Formula, Case, Functional, Remark, Shortest O-Hf bond length between adsorbate and surface [Å], Largest Δr(N–O) upon adsorption [Å], Largest-magnitude change in N-N bond length on adsorption (signed) [Å]
"N2O adsorbed on fluorinated monoclinic HfO2(-111), with 18.3 F per nm²", "coverage 0.76 per nm², intact", r²SCAN+rVV10, "the surface is metastable, as it has a lower form", 2.70, 0.012, -0.007